Simulation summary

We ran r2SCAN+rVV10 on C22H26F6N6O8PtS2 (P-1, triclinic) and found that its number of 2p electrons per carbon atom in filled states is 2.6, its occupied C 2p band center relative to the valence band maximum is -5.33 eV, its number of 2p electrons per oxygen atom in filled states is 4.6, its occupied O 2p band center relative to the valence band maximum is -4.02 eV, its number of 3p electrons per sulfur atom in filled states is 1.4 and its occupied S 3p band center relative to the valence band maximum is -6.79 eV.
We ran r2SCAN+U on TiV3O8 (Cc, monoclinic) and found that its DOS effective mass md* of the conduction band is 2.2 m_0, its Nc at 300 K is 8.2e+19 cm^-3, its energy offset of the next same-spin conduction band is 0.00 eV, its spin splitting between the conduction band edges is 0.86 eV, its effective hole mass is 2.9 m_0 and its m*_DOS,h is 3.4 m_0.
When SrAu10Ga2 (Fmmm) is calculated with r²SCAN, the computed band gap with SOC is 0.00 eV.
We ran r²SCAN on YNi4ZnGa2 (R-3m, rhombohedral) and found that its volume per atom is 14 Å³ per atom.